Computed values

## K2NaGaSb2 (Ibam)
r2SCAN+rVV10 results
calculated band gap: 0.78 eV